First-principles data

Compound	Case	Functional	Remark	Result
low-density a-InGaZnO4 (ρ = 5.24 g/cm³)	O atom (bonded to 1 Ga and 2 Zn at 1.84 to 2.01 Å), pristine, quenched model 2	LAK on r2SCAN geometries	such values missed their lab check; a learned potential made the glass	¹⁷O quadrupole coupling constant (C_Q) 3.54 MHz
amorphous indium gallium oxide with an atomic In:Ga ratio of 2:1	O atom (bonded to 3 In at 2.00 to 2.10 Å), pristine, quenched model 2	HSE06 on r2SCAN geometries	such values missed their lab check; a learned potential made the glass	¹⁷O quadrupole coupling constant (C_Q) 5.78 MHz
amorphous In-Ga-Zn oxide (In:Ga:Zn = 4:1:1)	O atom (bonded to 3 In; 3.07 Å from the defect) at interstitial H (charge +1; as a hydroxyl; nearest metals In at 2.7 Å, In at 2.8 Å, In at 2.9 Å, In at 3.0 Å and In at 3.1 Å)	LAK on r2SCAN geometries	such values missed their lab check; a learned potential made the glass; includes a lasting rearrangement of the glass	¹⁷O quadrupole coupling constant (C_Q) 4.55 MHz
amorphous In-Ga-Zn oxide (In:Ga:Zn = 10:1:1)	O atom (bonded to 4 In at 2.12 to 2.24 Å), defect-free, quenched sample 1	LAK on r2SCAN geometries	such values missed their lab check; a learned potential made the glass	¹⁷O quadrupole coupling constant (C_Q) -1.66 MHz
amorphous gallium zinc oxide with an atomic Ga:Zn ratio of 1:2	O atom (bonded to 4 Zn; 3.33 Å from the defect) at an O vacancy holding one H (charge -1; as H on metal; the missing O was bonded to 4 Zn; nearest metals Zn at 1.6 Å, Zn at 1.8 Å, Zn at 1.9 Å, Zn at 2.1 Å and Zn at 2.9 Å)	LAK on r2SCAN geometries	such values missed their lab check; a learned potential made the glass; it may ionize in a larger cell; metals trap two of the electrons, and in HSE06 such forms are almost never as stable as charge +1	¹⁷O quadrupole coupling constant (C_Q) 1.73 MHz
amorphous indium zinc oxide with an atomic In:Zn ratio of 1:5	O atom (bonded to 4 Zn; 3.61 Å from the defect) at interstitial H (charge +1; as a hydroxyl; nearest metals Zn at 2.4 Å, Zn at 2.4 Å, Zn at 2.4 Å, Zn at 2.5 Å and Zn at 2.5 Å)	r²SCAN	such values missed their lab check; a learned potential made the glass	¹⁷O quadrupole coupling constant (C_Q) -2.54 MHz; quadrupolar asymmetry parameter η_Q 0.73
amorphous indium gallium oxide with an atomic In:Ga ratio of 1:2	O atom (bonded to 1 In and 3 Ga at 1.87 to 2.53 Å), pristine, quenched model 1	r2SCAN with semicore states	such values missed their lab check; a learned potential made the glass	¹⁷O quadrupole coupling constant (C_Q) 4.09 MHz
amorphous In2O3 (a-In2O3)	O atom (bonded to 4 In; 2.89 Å from the defect) at an O vacancy holding one H (charge +1; as H on metal; the missing O was bonded to 3 In; nearest metals In at 1.9 Å, In at 2.3 Å, In at 2.4 Å, In at 3.4 Å and In at 4.0 Å)	LAK on r2SCAN geometries	such values missed their lab check; a learned potential made the glass	¹⁷O quadrupole coupling constant (C_Q) 0.98 MHz
amorphous indium gallium zinc oxide with an atomic ratio of In:Ga:Zn = 2:1:1	O atom (bonded to 3 In and 1 Zn; 2.96 Å from the defect) at interstitial H (charge -1; as H on metal; nearest metals Ga at 1.9 Å, In at 2.0 Å, Zn at 2.5 Å, In at 3.0 Å and In at 3.1 Å)	LAK on r2SCAN geometries	such values missed their lab check; a learned potential made the glass; usually not the lowest form at this charge	¹⁷O quadrupole coupling constant (C_Q) 1.65 MHz
amorphous indium gallium zinc oxide with an atomic ratio of In:Ga:Zn = 5:1:3	O atom (bonded to 1 In, 1 Ga and 2 Zn; 3.18 Å from the defect) at an O vacancy holding one H (charge +1; as H on metal; the missing O was bonded to 3 In and 1 Ga; nearest metals Ga at 1.8 Å, In at 2.2 Å, In at 2.3 Å, In at 2.3 Å and In at 3.4 Å)	LAK on r2SCAN geometries	such values missed their lab check; a learned potential made the glass	¹⁷O quadrupole coupling constant (C_Q) 3.05 MHz
amorphous indium gallium zinc oxide with an atomic ratio of In:Ga:Zn = 2:1:2	O atom (bonded to 2 In and 2 Zn at 1.91 to 2.26 Å), pristine, quenched model 3	HSE06 on r2SCAN geometries	such values missed their lab check; a learned potential made the glass	¹⁷O quadrupole coupling constant (C_Q) 2.46 MHz
amorphous indium gallium zinc oxide with an atomic ratio of In:Ga:Zn = 4:2:3	O atom (bonded to 2 In, 1 Ga and 1 Zn at 1.92 to 2.20 Å), pristine, quenched model 1	LAK on r2SCAN geometries	such values missed their lab check; a learned potential made the glass	¹⁷O quadrupole coupling constant (C_Q) 1.97 MHz